## Rb2YbP2O7 (space group C2/c)
r²SCAN results
P 3p orbital occupancy per atom: 0.9
P 3p-band center vs. EF (occupied states): -10.03 eV
O 2p orbital occupancy per atom: 4.7
O 2p-band center vs. EF (occupied states): -7.83 eV